Calculated properties

With PBEsol on HSE06 geometries, we obtain for the Mg_Si–B_Si center in 4H-silicon carbide (No. 186) (4H polytype, charge -2, spin 1/2, on the quasi-cubic site of Si and the quasi-cubic site of Si, about C1 symmetry, nucleus: Si with 4 C at 1.87 to 1.90 Å, 4.36 Å from the atom with the most spin) (remark: the isotropic part lacks core polarization) a ²⁹Si a_iso of -11.2 MHz and a ²⁹Si anisotropic hyperfine parameter b (with A∥ = a + 2b) of -2.41 MHz.